First-principles data

Calculations on AsIn2N in #160 ((0001) biaxial strain, ε = +0.8%) with DFT-PBE yield a strain perpendicular to the (0001) plane of -0.503 %.

With PBE+D3(BJ), we obtain for ordered In0.5Ga0.5S0.75Se0.25 in #156 ((0001) biaxial strain, ε = +0.5%) a strain perpendicular to the (0001) plane of -0.294 %.

With DFT-PBE, we obtain for CdZnSeTe in R3m (+1.6% biaxial strain in the (0001) plane) a strain perpendicular to the (0001) plane of -1.060 %.

Calculations on Ag2TaNbO6 in R3 (+2% biaxial strain in the (0001) plane) with DFT-PBEsol yield a strain perpendicular to the (0001) plane of -2.160 %.

Calculations on SSeW in #187 ((0001) biaxial strain, ε = -1.6%) with PBE+D3(BJ) yield a strain perpendicular to the (0001) plane of 0.584 %.

With PBE+D3(BJ), we obtain for HfS2Se2Sn in #156 ((0001) biaxial strain, ε = +3%) a strain perpendicular to the (0001) plane of -1.878 %.

With PBE+D3(BJ), we obtain for Se in #152 ((0001) biaxial strain, ε = +1%) a strain perpendicular to the (0001) plane of -0.511 %.

Calculations on W4SeTe7 in P3m1 (+2% biaxial strain in the (0001) plane) with rev-vdW-DF2 yield a strain perpendicular to the (0001) plane of -0.968 %.

Calculations on Mo3N4Ti in #187 ((0001) biaxial strain, ε = -0.75%) with DFT-PBE yield a strain perpendicular to the (0001) plane of 0.418 %.

With DFT-PBEsol, we obtain for AlBiO3 in #160 ((0001) biaxial strain, ε = +1.5%) a strain perpendicular to the (0001) plane of -0.408 %.

Calculations on ordered Si0.5Ge0.125Sn0.375 in #160 ((0001) biaxial strain, ε = +0.8%) with DFT-PBEsol yield a strain perpendicular to the (0001) plane of -0.402 %.

Calculations on BiNiO3 in #161 ((0001) biaxial strain, ε = +0.8%) with DFT-PBEsol yield a strain perpendicular to the (0001) plane of -0.863 %.